* low-density a-InGaZnO4 model with ρ = 5.53 g·cm⁻³, nearest metal to an H on metal at an O vacancy holding one H (charge -1; with two electrons trapped on metals): HSE06 ΔSCF on r2SCAN geometries (remark: not checked against measurements; a learned potential made the glass; without the cell's charged background, about 0.2 eV higher per unit of positive charge; some sites may ionize in a larger cell; most sites include a lasting rearrangement of the glass; most sites are probably less stable than at charge +1) Zn 2p ⟨ΔEb⟩ over 5 Zn sites (zero at the mean Zn binding energy of the film without defects) 0.20 eV, lower end of the range of Zn 2p binding-energy shifts ΔEb at 5 Zn sites (zero at the Zn mean of the film without defects) -0.13 eV, Zn 2p chemical shift with respect to the average Zn 2p binding energy in the defect-free film, highest of 5 sites where that atom is zinc 0.45 eV
* amorphous oxide with a metal composition of In:Ga:Zn = 2:3:1, Zn atom (neighbours O at 1.93, 2.12 and 2.18 Å; H at 1.56 Å; nearest metal Ga at 3.01 Å; 1.56 Å from the defect) at interstitial H (charge -1; as H on metal; nearest metals Zn at 1.6 Å, Ga at 2.6 Å, Ga at 2.7 Å, Ga at 3.1 Å and Ga at 3.1 Å): HSE06 ΔSCF on r2SCAN geometries (remark: not checked against measurements; a learned potential made the glass; usually not the lowest form at this charge; without the cell's charged background, about 0.2 eV higher per unit of positive charge) ΔEB(Zn 2p) with respect to the pristine-film Zn average 0.12 eV